Computed values

Compound, Space group, Case, Theory, Remark, Result
ZnBeSnSiN4, Pc, Li on Zn's site, "r²SCAN, against HSE06's band edges", -, "defect acceptor level above the valence band edge 0.73 eV; min(ET − EV, EC − ET) for the deepest defect level 0.73 eV"
Be7Si7B2As16, P-4, interstitial H, "r²SCAN, against HSE06's band edges", -, "defect acceptor level above the valence band edge 0.89 eV; min(ET − EV, EC − ET) for the deepest defect level 0.63 eV; ΔE_form(H_i, q = +1) at the VBM 1.53 eV"
KZnScSeS2, No. 36, P_S, "r²SCAN, against HSE06's band edges", -, "defect acceptor level above the valence band edge 0.71 eV; min(ET − EV, EC − ET) for the deepest defect level 0.71 eV; defect PL peak position 1.60 eV; defect capture barrier Eb (classical) 1.15 eV"
LiAgGaAlS4, No. 82, P_S, "r²SCAN, against HSE06's band edges", -, "defect acceptor level above the valence band edge 1.60 eV; min(ET − EV, EC − ET) for the deepest defect level 1.60 eV; acceptor-related emission peak energy 1.61 eV; defect capture barrier Eb (classical) 1.91 eV"
AlAsS, No. 55, P_S, "r²SCAN+rVV10, against HSE06's band edges", -, "defect acceptor level above the valence band edge 0.24 eV; min(ET − EV, EC − ET) for the deepest defect level 0.24 eV; acceptor-related emission peak energy 1.84 eV; defect capture barrier Eb (classical) 5.96 eV"
K3Ca12Bi4Se3Br9, No. 223, Na_Ca, "r²SCAN, against HSE06's band edges", -, "defect acceptor level above the valence band edge 0.32 eV; min(ET − EV, EC − ET) for the deepest defect level 0.32 eV; acceptor-related emission peak energy 1.61 eV; defect capture barrier Eb (classical) 1.66 eV"
KNaGa2O4, P2221, Zn on Ga's site, "r²SCAN, against HSE06's band edges", -, "defect acceptor level above the valence band edge 2.18 eV; min(ET − EV, EC − ET) for the deepest defect level 2.18 eV"
Mg3HfSn4I18, P3, In on Sn's site, "r²SCAN+rVV10, against HSE06's band edges", relaxed again to a c axis 10% shorter than its try's, defect acceptor level above the valence band edge 1.32 eV
MgSn5Si4Te12, No. 149, H_i, a hydrogen-like model (on r²SCAN+rVV10's band mass), a hydrogen-like estimate, "defect acceptor level above the valence band edge 0.00 eV; min(ET − EV, EC − ET) for the deepest defect level 0.00 eV"
Mg2Zn7InSbTeO16, C2221, Li on Zn's site, "r²SCAN, against HSE06's band edges", -, "defect acceptor level above the valence band edge 1.21 eV; min(ET − EV, EC − ET) for the deepest defect level 1.21 eV"
Cu3Hg3Be3Al2BTe12, No. 82, H_i, a hydrogen-like model (on r²SCAN's band mass), a hydrogen-like estimate, "defect acceptor level above the valence band edge 0.03 eV; min(ET − EV, EC − ET) for the deepest defect level 0.03 eV"
K2NiF4-type dicalcium germanate, -, Cl_i, "r²SCAN, against HSE06's band edges", -, "defect acceptor level above the valence band edge 1.87 eV; min(ET − EV, EC − ET) for the deepest defect level 1.87 eV"